DFT results

Formula; Space group; System; Theory; Remark; Result; measured
Ba5O6; I4mm; -; r2SCAN; -; formation energy -2.56 eV/atom; -
As2ReRhTe2; P21; -; r2SCAN+rVV10; without LO-TO splitting; highest zone-center phonon frequency 307 cm-1; -
F6HfPb; Cmme; -; r2SCAN; -; formation energy -3.54 eV/atom; -
Ta2O5; C2; -; HSE06; -; theoretical band gap 3.89 eV; Ta2O5 (phase not stated): band gap = 4.1 eV (approximate value)
PdSe4Zr2; Pm; -; r2SCAN; -; formation energy -1.32 eV/atom; -
S3TiTl2; P21/m; -; r2SCAN; -; "density 6.38 g/cm³; energy above competing phases 21 meV/atom; cohesive energy 3.95 eV/atom"; -
MgRhSi; Pnma; -; r2SCAN; -; "mean absorption of a small sphere in water from 700 to 1350 nm 5.8 μm² per μm³; mean absorption of a small sphere in water from 400 to 700 nm 19.0 μm² per μm³"; -
F19Ge3Hg4Rb3; C2/m; -; HSE06; -; "electronic permittivity 2.13; lowest optical vibration at Γ -40 cm⁻¹; highest vibration at Γ, with the longitudinal shift 707 cm⁻¹"; -
Ge3KO9Ta; P-6c2; gap: HSE06, wavelength: 589, thickness: 500; r2SCAN+rVV10 with independent particles and HSE06's gap, at 589 nm; -; "refractive index at 589 nm, if that lies below the direct gap 1.74; birefringence at 589 nm, if that lies below the direct gap 0.034"; -
BaHg2; Imma; -; r2SCAN+rVV10; -; "width of the hyperbolic range of photon energy 0.00 eV; chroma C* 8; lightness L* 79; redness a* 0.00; yellowness b* 8; least plasma energy over polarisations 3.06 eV"; -
vacancy-ordered double perovskite Br6HfRb2; -; -; DD-r2SCANH with spin-orbit coupling; -; excess of the least direct gap over the band gap by DD-r2SCANH 0.00 eV; -
C4N3Tl; P-1; -; r2SCAN; -; "electronic permittivity 3.04; lowest optical vibration at Γ 19 cm⁻¹; highest vibration at Γ, with the longitudinal shift 2289 cm⁻¹"; -